DFT results

r²SCAN gives BaAg₂CuF₈ (I-4) (at 5 GPa) a density of states within about 0.4 eV of the Fermi level of 0.246 states/eV per atom, a spin polarisation near the Fermi level of 16.27 % and a largest spin moment on one atom of 0.709 μB.
r²SCAN gives Hf₂Ir₂Co₂InGa (P-4m2) a volume of 15 Å³/atom.
PBEsol predicts that Nb2Co4Al3 (P-3m1) has a formation energy of -0.4 eV/atom.
M06 predicts that Y₂S₂Te (I4/mmm) has a calculated smallest direct gap of 2.131 eV.